DFT results

A Hf atom occupying a Ta lattice site (HfTa) (3-fold site) in Ta3AlC2 MAX phase (doped with 16.7% hafnium) was studied in r²SCAN, where its DOS within ~0.4 eV of EF equals 0.279 states/eV per atom.

Within PBEsol, an O atom occupying a B lattice site (OB) in chromium tetraboride [Immm, no. 71] (on 1 of 24 sublattice sites) is found to have a DOS within ~0.4 eV of EF of 0.229 states/eV per atom.

Within PBEsol, Co2Ni2Cu [P-3m1, no. 164] is found to have a DOS within ~0.4 eV of EF of 0.959 states/eV per atom, a spin polarisation near the Fermi level of -51.16 % and a largest local magnetic moment (spin contribution) of 1.658 μB.

A Ge atom occupying a C lattice site (Ge_C) (next to 3 Ta and 3 Ti) in Ta3Ti2V2C7 [R-3m, no. 166] (doped with 4.76% germanium) was studied in HSE06, where its DOS within ~0.4 eV of EF equals 0.267 states/eV per atom.

A K atom occupying a Ba lattice site (KBa) in BaPdAlSi2 [I-4m2, no. 119] (on 1 of 5 sublattice sites) was studied in PBEsol, where its DOS within ~0.4 eV of EF equals 0.289 states/eV per atom.

Within LDA, Ti5MoMn6 [Immm, no. 71] is found to have a DOS within ~0.4 eV of EF of 0.931 states/eV per atom.

Within r²SCAN, a Se atom occupying a P lattice site (SeP) (4-fold site) in Ca2Pt7GaP3 [F222, no. 22] (on 1 of 12 sublattice sites) is found to have a DOS within ~0.4 eV of EF of 0.298 states/eV per atom.

Ca3GaO [Pm-3m] was studied in r2SCAN+SOC, where its DOS within ~0.4 eV of EF equals 0.530 states/eV per atom.

Within r2SCAN+D3(BJ), Ti2Pt2Se5Te3 [P3m1, no. 156] is found to have a DOS within ~0.4 eV of EF of 0.408 states/eV per atom, a spin polarisation near the Fermi level of 13.86 % and a largest local magnetic moment (spin contribution) of 0.188 μB.

CsAgF3 [I4/mcm] was studied in WC, where its DOS within ~0.4 eV of EF equals 0.254 states/eV per atom.

A neutral Fe vacancy (site 2 of 4) in MnFe15 [Pm-3m] (32-atom cell) was studied in MS-B86bl, where its DOS within ~0.4 eV of EF equals 1.034 states/eV per atom, its spin polarisation near the Fermi level equals -2.94 %, its net spin magnetization integrated over the cell equals 75.65 μB and its largest local magnetic moment (spin contribution) equals 2.788 μB.

Within r2SCAN+rVV10, Fe11Ge5 [Pm-3m, no. 221] is found to have a DOS within ~0.4 eV of EF of 0.715 states/eV per atom, a spin polarisation near the Fermi level of -42.88 % and a largest local magnetic moment (spin contribution) of 2.850 μB.